Computed values

TiNbN₂ (P4/mmm, #123) by PET-OMat-S (machine-learned potential) → energy difference ΔE with respect to the P2/m phase 28.79 meV per atom
Ni₃Fe (Pmmn, #59) by EAM (force field) → energy difference ΔE with respect to the P2/m phase 19.03 meV per atom
GaAlN₂ (Pna2₁, #33) by DFT (LDA) (remark: doubtful: it includes the strain energy of another functional's geometry) → energy difference ΔE with respect to the P2/m phase -256.7 meV per atom
RuRh (R3̄m, #166) by DFT (LDA) (remark: doubtful: it includes the strain energy of another functional's geometry) → energy difference ΔE with respect to the P2/m phase 51.92 meV per atom
BiSb (Fm-3m) by PET-OMat-S (machine-learned potential) → energy difference ΔE with respect to the P2/m phase 61.40 meV per atom
RuRhAl2 (Fm-3m) by SCAN (remark: doubtful: it includes the strain energy of another functional's geometry) → energy difference ΔE with respect to the P2/m phase -10.10 meV per atom
CaTi₂S₄ (Fd3̄m, #227) by PET-OMat-S (machine-learned potential) → energy difference ΔE with respect to the P2/m phase 150.2 meV per atom